DFT results

[PBE] orthorhombic lithium gallium oxide LiGaO₂ (space group Cmmm): lattice constant a = 7.689 Å, lattice constant b = 7.752 Å, lattice constant c = 3.109 Å, density = 3.894 g/cm³, mean distance to the nearest neighbour = 1.895 Å [expt.: LiGaO2 (orthorhombic, Pna21): density 4.175 g/cm³]
[PBEsol] rhombohedral ordered Ge₀.₁₂₅Si₀.₈₇₅ (space group R3), -1.5% biaxial strain parallel to (0001): lattice constant a = 9.270 Å, lattice constant c = 5.800 Å, density = 3.108 g/cm³, mean distance to the nearest neighbour = 2.348 Å, shortest distance from Si to its first shell of neighbours = 2.337 Å, longest distance from Si to its first shell of neighbours = 2.402 Å
[r2SCAN] trigonal ordered Zr₅Al₀.₅Ga₀.₅Sn₃ (space group P3̄1m): lattice constant a = 8.703 Å, lattice constant c = 5.896 Å, density = 7.390 g/cm³, mean distance to the nearest neighbour = 2.871 Å
[PBE] hexagonal yttrium iron cobalt boride Y₂Fe₃Co₅B₂ (space group P6/mmm): lattice constant a = 5.019 Å, lattice constant c = 13.84 Å